Calculated properties

crystal & system & functional & remark & isotropic ¹⁷O hyperfine coupling [MHz] & principal ¹⁷O hyperfine value (smallest in size) [MHz] & principal ¹⁷O hyperfine value (middle in size) [MHz] & principal ¹⁷O hyperfine value (largest in size) [MHz] \\
\hline
InGaZnO$_4$ quenched into the amorphous state at 3 K ps⁻¹ & O atom (neighbours Ga at 1.85 Å (which has 3 O), Ga at 1.90 Å (5 O), Zn at 1.98 Å (5 O); 3.13 Å from the defect) at an O vacancy (charge +1; the missing O was bonded to 1 In, 1 Ga and 2 Zn; nearest metals Ga at 1.8 Å, Zn at 2.1 Å, Zn at 2.5 Å, In at 2.6 Å and Ga at 3.5 Å) & HSE06 on r²SCAN geometries & not checked against measurements; a learned potential made the glass; it may ionize in a larger cell; this form is never the stable one in HSE06 & -55.3 & -45.0 & -45.3 & -75.6 \\